amorphous Ga-Zn oxide (Ga:Zn = 5:1), nearest metal to an H on metal at an O vacancy holding one H (charge -1; with two electrons trapped on metals)
functional: LAK ΔSCF on r²SCAN geometries
remark: not checked against measurements; a learned potential made the glass; some sites include a lasting rearrangement of the glass
1σ scatter in ΔE_B(Ga 2p) over 21 sites where the atom is Ga: 0.27 eV

amorphous Ga-Zn oxide (Ga:Zn = 1:2), nearest metal to an H on metal at an O vacancy holding one H (charge +1)
functional: r²SCAN ΔSCF
remark: not checked against measurements; a learned potential made the glass; some sites include a lasting rearrangement of the glass
1σ scatter in ΔE_B(Ga 2p) over 16 sites where the atom is Ga: 0.24 eV
1σ scatter in ΔE_B(Zn 2p) over 5 sites where the atom is Zn: 0.21 eV